DFT results

tetragonal RuCoCdAl (#99) by MACE-MPA-0 (machine-learned potential) → minimum optical phonon frequency ω_min at the Γ point (imaginary modes negative) 114.7 1/cm
rhombohedral ordered In0.5Ga0.5As (#166), at the lattice parameters of InGaSb2 by r2SCAN+SOC → electronic DOS in a window of about ±0.2 eV centered on the Fermi energy 0.684 states/eV per atom, avg. Fermi velocity vF 6.409 10⁵ m/s
orthorhombic ordered Cd0.75Hg0.25S0.25Te0.75 (#46) by revPBE+D3 → conduction-band effective mass 0.07 mₑ
Hg2Zn2S3Se (P3m1) by SevenNet-0 (machine-learned potential) → incompressibility 53 GPa
monoclinic RhPtCo3Al10 (#6), +0.75% equibiaxial strain in (001) by GGA-PBEsol → electronic DOS in a window of about ±0.4 eV centered on the Fermi energy 0.427 states/eV per atom, energy relative to the unstrained structure 1.298 meV atom⁻¹, average of the two in-plane principal stresses (tension taken as positive) 1.742 GPa
orthorhombic Co3Ag (#44) by MACE-MPA-0 (machine-learned potential) → minimum optical phonon frequency ω_min at the Γ point (imaginary modes negative) 51.33 1/cm
CuHFCl (R3m), +1% biaxial strain in the (0001) plane by PBE+D3(BJ) → atomic volume 18 Å³/atom
L10 NiFe (#123) by r²SCAN → electronic DOS in a window of about ±0.2 eV centered on the Fermi energy 0.592 states/eV per atom, avg. Fermi velocity vF 5.320 10⁵ m/s, spin polarisation of the electronic states near the Fermi level -56.53 %, polycrystalline shear modulus in the Voigt-Reuss-Hill approximation 78.97 GPa, Young's modulus (Voigt–Reuss–Hill average) 208.5 GPa, C11 348.9 GPa
ZrSeTe, 2D sheet, at the lattice parameters of MoSeTe by GGA-PBEsol → electronic DOS in a window of about ±0.2 eV centered on the Fermi energy 1.032 states/eV per atom
rhombohedral Pb2Cd2SnSe5 (#160) by GGA-PBEsol (remark: doubtful: the gap is so narrow that the bands may be crossed or inverted) → theoretical direct gap Eg,dir 0.228 eV
orthorhombic ordered Sr3Si0.5Ge0.5O (#51), +0.8% equibiaxial strain in (001) by SevenNet-0 (machine-learned potential) → energy relative to the unstrained structure 0.726 meV atom⁻¹, average of the two in-plane principal stresses (tension taken as positive) 0.547 GPa
rhombohedral ordered K0.5Li0.5NbO3 (#160), ε_biax = +1.6% in the (0001) plane, all other strains zero by r²SCAN → mean NN distance 1.933 Å, shortest center-to-vertex distance in the O coordination polyhedron 1.798 Å, d_max from O to its first coordination shell 1.842 Å
trigonal GeSn5 (#156) by RPBE → electronic DOS in a window of about ±0.2 eV centered on the Fermi energy 0.098 states/eV per atom
orthorhombic copper cobalt tin sulfide (Cu2CoSnS4) (#42), ε_biax = +2% in the (001) plane, all other strains zero by SCAN → maximum site-projected spin moment 2.254 μ_B
YCd3 (Fm-3m), at 4 GPa by optB88-vdW → electronic DOS in a window of about ±0.2 eV centered on the Fermi energy 0.330 states/eV per atom, avg. Fermi velocity vF 8.253 10⁵ m/s
NiPO3, 2D sheet, at the lattice parameters of TiPO3 by HSE → magnetic moment per atom 0.4 μ_B/atom